First-principles data

chalcopyrite ZnGeP2 (space group I-42d), +3.38% shear strain between [100] and [001] / LDA / strain-induced change in total energy 4.768 meV per atom / shear stress 2.327 GPa
HgGa4P4Te (space group R3m, #160), (0001) biaxial strain, ε = -1.2% / PBEsol / DOS within ~0.2 eV of EF 0.115 states/eV per atom / strain-induced change in total energy 2.749 meV per atom / average in-plane stress (tensile positive) -1.602 GPa